Calculated properties

Task: estimate the MACE-MPA-0 (machine-learned potential) result for Ti6CN2O3 (C2/m).
Answer: average volume per atom 10 A^3/atom

Task: estimate the r²SCAN result for neutral interstitial Sr in Sr3PtPd8 (C2/m) (36-atom host supercell).
Answer: DOS within ~0.4 eV of EF 0.542 states/eV per atom

Q: What does r²SCAN give for a (11-20)-oriented slab of Mn2ZnC (approximately 8 Å thick, indexed in the ordered unit cell, with Cu on the outermost Mn sites)?
A: The magnetic moment per atom is 0.7 μB per atom.

Task: estimate the HSE result for a neutral vacant Pd site in CaPd2Sn (P6_3/mmc) (32-site supercell, all Δμ = 0 relative to the elemental phases) (remark: doubtful: it includes the strain energy of another functional's geometry).
Answer: E_form 1.4 eV

Q: What does HSE give for a (11-20)-oriented surface of BaIr (R-3m) (t_film = 6.5 Å)?
A: The DOS within ~0.2 eV of EF is 0.379 states/eV per atom, the spin polarization around the Fermi energy is 46.32 % and the highest spin magnetic moment among all atomic sites is 0.312 μ_B.

Q: What does mBEEF give for Tl2HgSnTe4 (I-42m) (remark: doubtful: it includes the strain energy of another functional's geometry)?
A: The formation energy from the elements is -0.3 eV per atom.

Task: estimate the PET-OMat-S (machine-learned potential) result for CsC8 (P6/mmm).
Answer: formation energy from the elements -0.2 eV per atom
In experiments on CsC8 (phase not stated), the formation enthalpy is -0.0973 eV/atom (298 K).

Q: What does DFT-LDA give for NbV4W5 (P4/mmm)?
A: The DOS within ~0.2 eV of EF is 0.771 states/eV per atom.